{"compound": "Ge3Si11", "space_group": "I-4m2", "system": "on the lattice of Sn3Si11", "method": "HSE06", "calculated E_g [eV]": 1.2}
{"compound": "Ba2Bi2O2Te3", "space_group": "C2/m", "method": "r²SCAN", "directional harmonic mean hole mass ⟨1/m_h*⟩⁻¹ [m_0]": 0.338}
{"compound": "cadmium sulphide", "space_group": "P4_2/mnm", "system": "-2.4% uniaxial strain along [110]", "method": "r2SCAN+D4", "static relative permittivity": 8, "experimental value": "unstrained CdS (P63mc): static permittivity 9.5 (single crystal, surface-wave substrate)"}
{"compound": "MoVTe4", "space_group": "P-6m2", "method": "r2SCAN0", "net magnetic moment μ [μB per atom]": 0.2}
{"compound": "HfAg5", "space_group": "P4/mmm", "method": "PET-OMAD-S (machine-learned potential)", "highest phonon frequency at q = 0 for the cell used in the calculation [cm-1]": 174.6}
{"compound": "Pb2OFI", "space_group": "Cmme", "method": "PBEsol", "cell volume per atom [Å³/atom]": 23}
{"compound": "CoPtSi4", "space_group": "P4/mmm", "system": "at 3 GPa", "method": "BEEF-vdW", "density of states N(E) averaged over approximately E_F ± 0.2 eV [states/eV per atom]": 0.216}
{"compound": "Pb3Ge5", "space_group": "Amm2", "system": "+1.5% biaxial strain in the (010) plane", "method": "HSEsol+SOC", "density of states N(E) averaged over approximately E_F ± 0.2 eV [states/eV per atom]": 0.094, "energy relative to the unstrained structure [meV per atom]": 3.902, "average in-plane normal stress (+ tensile, − compressive) [GPa]": 1.456}